Computed values

MnPtSb, (110)-oriented slab, t ≈ 11 Å, outermost Mn atoms replaced with Re; DFT-PBE; magnetic moment per atom 1.1 μ_B/atom
Fe, (0001) film, about 10 Å thick, with Ni for the outermost Fe; DFT-PBEsol (remark: doubtful); magnetic moment per atom 0.5 μ_B/atom
Hf, (10-10)-oriented slab, t ≈ 11 Å, outermost Hf atoms replaced with Ti; DFT-PBEsol (remark: doubtful); magnetic moment per atom 0.0 μ_B/atom
MnPt3, (111)-oriented slab, t ≈ 9 Å, outermost Mn atoms replaced with Mo; DFT-PBEsol; magnetic moment per atom 0.6 μ_B/atom